Simulation summary

| Compound | Space group | System | Theory | Average volume per atom [Å³/atom] |
|---|---|---|---|---|
| ReMo3S8 | P-6m2 | at 1.5 GPa | PBE+D3(BJ) | 16.7 |
| Mo2LiNaO4 | C2/m | (100)-plane biaxial strain: +1.6% | DFT (PBEsol) | 10.0 |